formula  space group  functional  remark  magnetization M [Bohr magnetons per atom]
scheelite SrWO4  I41/a  hybrid DFT (HSE06)  -  0.00
Cd₆HgTe₇  R3  r²SCAN+rVV10  -  0.00
Ni₇CaO₁₄  P3̄  r²SCAN+U+rVV10  -  0.00
Mn3SnGe2  P6/mmm  DFT (r2SCAN)  -  0.00
HgSi2O4  F-43m  DFT (r2SCAN)  -  0.00
Nd₄La₂SiTe₅  P3̄m1  rev-vdW-DF2  4f moments left out  0.00
Co₂₇Mn₂₆Lu  Pm3̄m  DFT (r2SCAN)  -  2.13
Ta₇Zr₁₀C₁₆O₂  P3̄m1  DFT (r2SCAN)  -  0.00